Calculated properties

Within HISS, the Al-for-Si substitution at an undercoordinated Si site (three Si–N back bonds, one dangling bond) near the interface in SiO2-capped Si3N4 (d_int = 2.0 Å (in a-Si3N4, from interface #1)) (remark: one site in one model; shallow levels aren't counted; includes a wider rearrangement of the stack) is found to have a stable charge with the Fermi level at the VBM of amorphous Si3N4 of 2 e and a stable charge with the Fermi level at the CBM of amorphous Si3N4 of -3 e.